DFT results

r2SCAN+rVV10 with HSE06 band edges run on Cd2ZnSe3 (space group Imm2), In on Cd's site finished: transition level above valence band (+1/0) = 1.69 eV, transition level below conduction band (+1/0) = 0.02 eV
r2SCAN with HSE06 band edges run on MgO6Ta2 (space group Pbcn, #60), Mg interstitial (Mg_{i}) (remark: further charges may be stable) finished: transition level above valence band (+2/+1) = 4.90 eV, transition level below conduction band (+2/+1) = 0.86 eV, transition level above valence band (+1/0) = 4.98 eV, transition level below conduction band (+1/0) = 0.78 eV
r2SCAN+rVV10 with HSE06 band edges run on MgTe2Zn (space group I-42d, #122), Zn-on-Te antisite defect (Zn_{Te}) finished: transition level above valence band (+2/+1) = 0.97 eV, transition level below conduction band (+2/+1) = 1.82 eV, transition level above valence band (+1/0) = 1.14 eV, transition level below conduction band (+1/0) = 1.65 eV, transition level above valence band (0/-1) = 2.00 eV, transition level below conduction band (0/-1) = 0.79 eV
r2SCAN+rVV10 with HSE06 band edges run on Ca8AsP3I4 (space group R-3m), O on I's site, site 9d at 0.5 0 0.5 (remark: further charges may be stable) finished: transition level above valence band (0/-1) = 0.62 eV, transition level below conduction band (0/-1) = 1.65 eV